DFT results

DFT-r2SCAN gives orthorhombic MnMoZr [Imma] a density ρ of 7.91 g/cm^3, a formation energy ΔEcp relative to the most competing phases of 41 meV atom⁻¹, an atomization energy per atom of 4.96 eV/atom and a N(EF) of 0.69 per eV per atom.

DFT-r2SCAN gives orthorhombic Hg2MgSe3 [Imm2] a density ρ of 6.46 g/cm^3, a formation energy ΔEcp relative to the most competing phases of 17 meV atom⁻¹ and an atomization energy per atom of 2.35 eV/atom.

r2SCAN+rVV10 predicts that AgCuZnGeTe4 [I-4] has a density ρ of 6.00 g/cm^3, a formation energy ΔEcp relative to the most competing phases of 25 meV atom⁻¹ and an atomization energy per atom of 3.06 eV/atom.

r2SCAN+rVV10 gives cubic GeLa4Te3 [Pm-3m] a density ρ of 6.36 g/cm^3, a formation energy ΔEcp relative to the most competing phases of 45 meV atom⁻¹, an atomization energy per atom of 5.23 eV/atom and a N(EF) of 0.43 per eV per atom.

DFT-r2SCAN predicts that defect chalcopyrite Ga2MnS4 has a density ρ of 3.50 g/cm^3, a formation energy ΔEcp relative to the most competing phases of -17 meV atom⁻¹ and an atomization energy per atom of 3.87 eV/atom. Experimentally, Ga2MnS4 (α, C2/c) has a density of 3.6 g/cm³ (X-ray density).

r2SCAN+rVV10 predicts that monoclinic O10SSc2Se2 [P2_1/c] (ISPIN = 1) has a density ρ of 3.55 g/cm^3 and an atomization energy per atom of 5.14 eV/atom.

DFT-r2SCAN predicts that orthorhombic As2Cu5 [Ibam] has a density ρ of 8.26 g/cm^3, a formation energy ΔEcp relative to the most competing phases of 52 meV atom⁻¹, an atomization energy per atom of 3.55 eV/atom and a N(EF) of 0.30 per eV per atom. As measured, As2Cu5 (koutekite) has a density of 8.437 g/cm³ (from X-ray cell).

r2SCAN+U predicts that cubic Cu3EuO4 [Pm-3n] has a density ρ of 7.43 g/cm^3, a formation energy ΔEcp relative to the most competing phases of 32 meV atom⁻¹ and a N(EF) of 0.50 per eV per atom.

r2SCAN+rVV10 predicts that orthorhombic HgSe4Zn3 [Pmn2_1] has a density ρ of 6.19 g/cm^3, a formation energy ΔEcp relative to the most competing phases of 15 meV atom⁻¹ and an atomization energy per atom of 2.74 eV/atom.

DFT-r2SCAN gives tetragonal CoIr3 [I4/mmm] a density ρ of 19.46 g/cm^3, a formation energy ΔEcp relative to the most competing phases of 3 meV atom⁻¹, an atomization energy per atom of 6.52 eV/atom and a N(EF) of 0.73 per eV per atom.

DFT-r2SCAN gives orthorhombic Ca3CdO4 [Cmmm] a density ρ of 4.55 g/cm^3 and a formation energy ΔEcp relative to the most competing phases of 1 meV atom⁻¹.

DFT-r2SCAN predicts that orthorhombic AsLa2Pt8 [Amm2] has a density ρ of 15.17 g/cm^3, a formation energy ΔEcp relative to the most competing phases of -32 meV atom⁻¹, an atomization energy per atom of 6.04 eV/atom and a N(EF) of 0.41 per eV per atom.

r2SCAN+rVV10 predicts that zinc-blende ZnS [F-43m] has a density ρ of 4.18 g/cm^3, a formation energy ΔEcp relative to the most competing phases of -571 meV atom⁻¹ and an atomization energy per atom of 3.34 eV/atom. When it is measured, the density is 4 g/cm³ (sphalerite, specific gravity) and the cohesive energy is 3.17 eV per atom (sphalerite).

r2SCAN+rVV10 predicts that CaHgSn [P63mc] has a density ρ of 7.70 g/cm^3, a formation energy ΔEcp relative to the most competing phases of -49 meV atom⁻¹, an atomization energy per atom of 2.75 eV/atom and a N(EF) of 0.11 per eV per atom.

r2SCAN+rVV10 gives Li2Cu3 [P-1] a density ρ of 5.22 g/cm^3, a formation energy ΔEcp relative to the most competing phases of 15 meV atom⁻¹, an atomization energy per atom of 3.12 eV/atom and a N(EF) of 0.30 per eV per atom.

DFT-r2SCAN predicts that MgPd2In [Fm-3m] has a density ρ of 8.82 g/cm^3, a formation energy ΔEcp relative to the most competing phases of -15 meV atom⁻¹, an atomization energy per atom of 3.78 eV/atom and a N(EF) of 0.35 per eV per atom.

DFT-r2SCAN predicts that tetragonal MgPd2Y2 [P4/mbm] has a density ρ of 6.19 g/cm^3, a formation energy ΔEcp relative to the most competing phases of 3 meV atom⁻¹, an atomization energy per atom of 4.41 eV/atom and a N(EF) of 0.71 per eV per atom.

r2SCAN+rVV10 gives cubic GeIn4Se4 [Pa-3] a density ρ of 5.68 g/cm^3, a formation energy ΔEcp relative to the most competing phases of 6 meV atom⁻¹ and an atomization energy per atom of 3.40 eV/atom.

r2SCAN+rVV10 gives Laves phase Bi2Rb a density ρ of 7.67 g/cm^3, a formation energy ΔEcp relative to the most competing phases of -54 meV atom⁻¹, an atomization energy per atom of 2.35 eV/atom and a N(EF) of 0.40 per eV per atom.

DFT-r2SCAN predicts that trigonal F3Y [P-3c1] has a density ρ of 5.28 g/cm^3, a formation energy ΔEcp relative to the most competing phases of 27 meV atom⁻¹ and an atomization energy per atom of 6.15 eV/atom. In the lab, F3Y (Pnma) shows a cohesive energy of 6.14 eV per atom (heats of formation). In the lab, F3Y (orthorhombic F3Y type, Pnma) shows a density of 5.069 g/cm³ (X-ray density, X-ray diffraction).

DFT-r2SCAN predicts that bcc V has a density ρ of 6.38 g/cm^3, a formation energy ΔEcp relative to the most competing phases of -1 meV atom⁻¹, an atomization energy per atom of 4.65 eV/atom and a N(EF) of 1.67 per eV per atom. In the lab, it shows a density of 6.11 g/cm³ (bcc) and a cohesive energy of 123 kcal/mol (298 K).

DFT-r2SCAN predicts that Rb2KAlF6 [Fm-3m] has a density ρ of 3.60 g/cm^3, a formation energy ΔEcp relative to the most competing phases of -19 meV atom⁻¹ and an atomization energy per atom of 4.57 eV/atom. In experiments on Rb2KAlF6 (Fm-3m), the density is 3.554 g/cm³ (elpasolite, single crystal, 293 K, X-ray density, single-crystal X-ray diffraction).

DFT-r2SCAN gives trigonal La2S2Se [P-3m1] a density ρ of 4.95 g/cm^3, a formation energy ΔEcp relative to the most competing phases of 18 meV atom⁻¹ and an atomization energy per atom of 5.71 eV/atom.

r2SCAN+rVV10 predicts that tetragonal Ca3Ga2O6 [I4/mmm] has a density ρ of 4.43 g/cm^3, a formation energy ΔEcp relative to the most competing phases of 59 meV atom⁻¹ and an atomization energy per atom of 5.45 eV/atom.

DFT-r2SCAN predicts that face-centered cubic Y has a density ρ of 4.45 g/cm^3, a formation energy ΔEcp relative to the most competing phases of 87 meV atom⁻¹, an atomization energy per atom of 4.03 eV/atom and a N(EF) of 1.64 per eV per atom. Measurements on Y (P63/mmc) find a density of 4.47 g/cm³ and a cohesive energy of 4.37 eV per atom (0 K).

DFT-r2SCAN predicts that Bi2MgO5 [Pbca] has a density ρ of 7.77 g/cm^3, a formation energy ΔEcp relative to the most competing phases of 34 meV atom⁻¹ and an atomization energy per atom of 4.10 eV/atom.

DFT-r2SCAN predicts that orthorhombic CGeTa3 [Cmcm] has a density ρ of 14.35 g/cm^3, a formation energy ΔEcp relative to the most competing phases of -3 meV atom⁻¹, an atomization energy per atom of 7.64 eV/atom and a N(EF) of 0.36 per eV per atom.

DFT-r2SCAN predicts that rhombohedral O13Ti8 [R-3] has a density ρ of 4.08 g/cm^3, a formation energy ΔEcp relative to the most competing phases of 28 meV atom⁻¹ and an atomization energy per atom of 6.72 eV/atom.

DFT-r2SCAN gives orthorhombic AlGe3La3 [Imm2] a density ρ of 6.10 g/cm^3, a formation energy ΔEcp relative to the most competing phases of 35 meV atom⁻¹, an atomization energy per atom of 4.71 eV/atom and a N(EF) of 0.46 per eV per atom.

DFT-r2SCAN predicts that Er2NiSn6 [Cmmm] has a density ρ of 8.60 g/cm^3, a formation energy ΔEcp relative to the most competing phases of -5 meV atom⁻¹ and a N(EF) of 0.31 per eV per atom.

DFT-r2SCAN gives tetragonal AlCuEr2 [P4/mmm] a density ρ of 8.31 g/cm^3, a formation energy ΔEcp relative to the most competing phases of 31 meV atom⁻¹ and a N(EF) of 0.61 per eV per atom.

r2SCAN+rVV10 gives C-type O7Si2Tm2 a density ρ of 6.12 g/cm^3 and a formation energy ΔEcp relative to the most competing phases of -28 meV atom⁻¹. In the lab, O7Si2Tm2 (C2/m) shows a density of 5.82 g/cm³ (type C (monoclinic), powder, 293 K, pycnometer).